Simulation summary

When a Zn atom (bonded to 4 O; 3.60 Å from the defect) at an O vacancy holding two H (charge 0; as two H on metals; the missing O was bonded to 1 In, 1 Ga and 1 Zn; nearest metals Ga at 1.7 Å, Zn at 1.8 Å, In at 2.7 Å, Zn at 2.8 Å and In at 3.5 Å) in InGaZnO4 (amorphous, low density, 5.24 g/cm³) is calculated with r2SCAN (remark: not checked against measurements; a learned potential made the glass; with the core hole its sign may differ), the Zn 1s binding energy shift without final-state effects, relative to the Zn average in the defect-free film is -0.08 eV and the Zn 1s binding energy shift in the initial-state approximation, relative to the same atom without the defect is -0.01 eV.